Calculations on LiVCoGe in F-43m, no. 216 with PBE yield a calculated density of 6.58 g/cm³, an energy relative to competing phases of 91 meV atom⁻¹, a cohesive energy per atom of 4.16 eV atom⁻¹ and an electronic DOS g(EF) of 1.04 per eV per atom.